Calculated properties

an O vacancy near the interface of SiO2 on GaN(1-100), 0.7 Å into the amorphous SiO2 from interface 1, total charge 0, reaction: the O vacancy + H2 → 2 H on its cations / hybrid DFT (HSE06) (remark: one path at one site in one model; an end point may not be fully relaxed; the end differs between HSE06 and r2SCAN; not checked against measurements) / energy change from the isolated neutral site and gaseous H2 to the final state: 1.03 eV
regular Al–O bond near the a-Al2O3/SnO(001) interface, 0.4 Å into the amorphous Al2O3 from interface 1, total charge 0, reaction: Al-O + H2 → Al-H + H-O / r²SCAN+rVV10 (remark: one path at one site in one model; an end point may not be fully relaxed; may include a change elsewhere in the stack; the products have a lower arrangement; not checked against measurements) / energy change from the isolated neutral site and gaseous H2 to the final state: 0.92 eV
near-interface Al-O bond (regular, non-defective) in the Al2SiO5/GaN(0001) stack, 1.1 Å into the amorphous Al2SiO5 from interface 2, the N face, (000-1), of GaN against Al2SiO5, total charge 0, reaction: Al-O + H2 → Al-H + H-O / HISS (remark: one path at one site in one model; the bonds that change differ from those named; the products have a lower arrangement; not checked against measurements) / energy change from the isolated neutral site and gaseous H2 to the final state: 2.18 eV
pristine Si-O bond near the interface of a HfO2/SiO2 stack on the Si(110) substrate, 1.0 Å into the amorphous SiO2 from interface 1, the upper (110) face of Si against SiO2, total charge 0, reaction: among the atoms of Si-O + H2, a step that breaks H-H and forms O-H and Si-H / hybrid DFT (HSE06) (remark: one path at one site in one model; may include a change elsewhere in the stack; not checked against measurements) / energy change from the isolated neutral site and gaseous H2 to the final state: 1.79 eV
V_O near the m-HfO2(001)/a-SiO2 interface, 0.8 Å into the monoclinic HfO2 from interface 2, total charge 0, reaction: among the atoms of the O vacancy + H2, a step that forms Hf-H / RPBE (remark: one path at one site in one model; not checked against measurements) / energy change from the isolated neutral site and gaseous H2 to the final state: -1.36 eV